* MgAl₂Se₄ (space group I4̄2m): DFT-PBEsol frequency of the lowest Γ-point optical mode (negative values denote imaginary frequencies) 85.43 cm^-1, mean high-frequency relative permittivity 5.753, directionally averaged long-wavelength refractive index 2.399, birefringence (ne − no) -0.088
* BeZnTe₂ (space group Pmn2₁), uniaxial strain ε = -2.4% along [001]: DFT-r2SCAN frequency of the lowest Γ-point optical mode (negative values denote imaginary frequencies) 56.05 cm^-1, mean high-frequency relative permittivity 7.377, directionally averaged long-wavelength refractive index 2.716